monoclinic Ag2 K2 S4 Th1 [C2/m], +1.6% [100] uniaxial strain, lateral dimensions fixed by HSE06 hybrid DFT -> lowest q = 0 optical phonon frequency ν_opt (minus sign if imaginary) 56.21 cm⁻¹
trigonal B2 Ga1 N1 P2 [P3m1] by DFT (PBEsol) -> conduction-band effective mass 0.24 mₑ
BaSr3O4 [Pm-3m] by DFT (PBEsol) (remark: doubtful: two programs disagree under PBEsol) -> static dielectric constant κ 43.3
rhombohedral I6 Na2 Pb1 Sr1 [R3] by MACE-MPA-0 (machine-learned potential) -> bulk modulus 15 GPa
monoclinic Ag2 Cu3 [C2/m] by DFT (PBEsol) (remark: without LO-TO splitting) -> maximum zone-center phonon frequency (no LO-TO splitting) 207 cm⁻¹
monoclinic Pb4 S1 Te3 [C2/m], +1.5% [010] uniaxial strain, lateral dimensions fixed by r2SCAN0 -> theoretical energy band gap 1.89 eV
orthorhombic As4 Ca3 Pd1 [Immm] by BEEF-vdW -> V/N 25.2 Å3/atom
Al3P2As [Cm] by MACE-MPA-0 (machine-learned potential) -> E_f -0.58 eV atom⁻¹
IrNi5 [Cmmm] by HSE06 hybrid DFT (remark: doubtful: the cell isn't fully relaxed) -> theoretical energy band gap 0.00 eV
orthorhombic Au2 K1 Rb1 S1 Se1 [Amm2], +0.5% (001) biaxial strain by SCAN+rVV10 -> V/N 29.5 Å3/atom
triclinic Be1 P1 Sb3 Si2 Zn1 [P1] by HSE06 hybrid DFT -> theoretical energy band gap 1.21 eV
monoclinic Hf2 Pt1 S1 Se3 Te2 [Cm], under biaxial strain of +3% in the (001) plane, other dimensions fixed by r2SCAN+D3(BJ) -> lowest q = 0 optical phonon frequency ν_opt (minus sign if imaginary) 45.84 cm⁻¹
tetragonal Ga2 Ir1 Ru1 [P4/mmm] by GAM -> density of states within about 0.2 eV of the Fermi energy 0.470 states/eV per atom, average Fermi velocity 5.126 10⁵ m/s
monoclinic Ca2 Cu4 Se1 Te3 [Cm] by DFT (PBEsol) -> lowest q = 0 optical phonon frequency ν_opt (minus sign if imaginary) 38.60 cm⁻¹
monoclinic Cl2 Hg1 Mn1 [C2/m] by WC -> highest spin moment of any atom 4.269 μB
rhombohedral Ca1 Cl6 Li2 Mg1 [R3] by PET-MAD-S 1.6+D3(BJ) (machine-learned potential) -> elastic stiffness coefficient c44 19.91 GPa, Poisson's ratio (Voigt–Reuss–Hill average) 0.281, longitudinal acoustic velocity (polycrystalline average) 5.093 km/s, polycrystalline shear wave velocity 2.810 km/s, Debye temperature Θ_D from the average sound velocity 337.2 K